Computed values

Crystal & Space group & Case & Theory & Remark & A$_{iso}$(¹⁸³W) [MHz] \\
\hline
ordered Hf$_{0.5}$Zr$_{0.5}$O$_{2}$ & Pc & (W$_{\mathrm{Hf}}$ + V$_{\mathrm{O}}$) complex, polar orthorhombic phase, Hf and Zr in alternate (001) planes, charge 0, spin 1, on the O site with 2 Hf and 2 Zr at a mean 2.19 Å, about C1 symmetry, nucleus: W with 6 O at 2.07 to 2.17 Å, part of the defect and with the most spin & HSE06 & transition-metal guests' couplings missed their lab check; much of the isotropic part may be the PAW potential's error; the PAW potential made test molecules' isotropic parts too large; the orbital term is left out, and may be large; the isotropic part lacks core polarization; in a test radical the isotropic part was over 25% off the all-electron value & -154 \\